Simulation summary

Task: estimate the DFT-PBEsol result for Mg$_2$SnSiN$_4$ [No. 82].
Answer: ε(0) 9.5

Task: estimate the DFT (r2SCAN) result for Rb$_3$NbO$_8$ [No. 121].
Answer: ε(0) 8.2

Q: What does DFT-PBEsol give for GaAl$_4$N$_2$As$_3$ [No. 119] (remark: doubtful)?
A: The ε(0) is 14.8.

Task: estimate the DFT-PBEsol result for Li$_2$CN$_2$ [No. 139] (-0.5% equibiaxial strain in (001)).
Answer: ε(0) 5.2

Task: estimate the DFT-PBEsol result for SrMg$_2$P$_2$O$_8$ [No. 147].
Answer: ε(0) 7.5

Experimentally, unstrained AlP (F-43m) has a static permittivity of 9.8 (300 K).
Q: What does DFT-PBEsol give for 2H-AlP (-0.75% equibiaxial strain in (0001))?
A: The ε(0) is 10.6.

Task: estimate the DFT-PBEsol result for Rb2CaMgAs2 [P-4m2] (remark: doubtful).
Answer: ε(0) 12.2

Q: What does DFT-PBEsol give for MgCd3TeSe3 [R3m] (remark: doubtful)?
A: The ε(0) is 10.4.

Task: estimate the DFT (r2SCAN) result for Ba2MgUO6 [Fm-3m] (+1% biaxial strain in the (111) plane).
Answer: ε(0) 19.5

Task: estimate the DFT-PBEsol result for Li$_4$NCl [No. 166] (+3% (10$\bar{1}$0) biaxial strain, out-of-plane dimension fixed).
Answer: ε(0) 10.7

Task: estimate the DFT-PBEsol result for Ca2Ti2SnO8 [C2/m].
Answer: ε(0) 27.8

Task: estimate the DFT-PBEsol result for BaAl$_2$ZrO$_6$ [No. 148].
Answer: ε(0) 14.4

Q: What does DFT (r2SCAN) give for α-Na$_2$UO$_4$?
A: The ε(0) is 10.3.

Task: estimate the DFT-PBEsol result for KSbF6 [Fm-3m] (+1% uniaxial strain along [001]).
Answer: ε(0) 3.2

Q: What does DFT-PBEsol give for SrHOI [No. 12]?
A: The ε(0) is 7.5.

Task: estimate the DFT-PBEsol result for RbAuSe [No. 63] (+1% equibiaxial strain in (001)).
Answer: ε(0) 8.7